tetragonal Cr-Fe-Rh compound CrFeRh14 (space group P4/mmm) by r2SCAN (remark: doubtful) => lattice constant a 5.367 Å, lattice constant c 7.568 Å
monoclinic Bi3SeS3 (space group P2_1/m), Cl_Se defect, 1 in every 4 substituted by PBEsol => lattice constant a 9.087 Å, lattice constant b 3.828 Å, lattice constant c 11.27 Å, mean distance from the doped site to its 6 nearest neighbours 3.112 Å, change in volume per atom -0.173 %
trigonal Tl2TcF6 (thallium technetium fluoride) (space group P-3m1), Hg_Tl defect, 1 in every 6 substituted by r2SCAN => lattice constant a 6.035 Å, lattice constant c 4.821 Å, mean distance from the doped site to its 12 nearest neighbours 3.146 Å, change in volume per atom 4.351 %
cubic InAs (space group F-43m), Ca_In defect, 1 in every 16 substituted by r2SCAN => lattice constant a 6.139 Å, mean distance from the doped site to its 4 nearest neighbours 2.817 Å, change in volume per atom 1.506 %
cubic Rh-Zn compound RhZn7 (space group Fm-3m) by r2SCAN => lattice constant a 7.598 Å
rhombohedral MgZn6S7 (magnesium zinc sulfide) (space group R3m) by r2SCAN => lattice constant a 3.834 Å, lattice constant c 65.99 Å
trigonal Tl2Po (space group P3), Sb_Po defect (site 1 of 3), x_Sb = 11.1% by r2SCAN+rVV10 => lattice constant a 8.308 Å, lattice constant c 5.247 Å, mean distance from the doped site to its 9 nearest neighbours 3.360 Å, change in volume per atom -1.174 %
hexagonal Mn2Ni3Si (manganese nickel silicide) (space group P6_3/mmc), In_Si defect, 1 in every 6 substituted by PBEsol => lattice constant a 4.716 Å, lattice constant c 7.382 Å, mean distance from the doped site to its 6 nearest neighbours 2.476 Å, change in volume per atom 2.510 %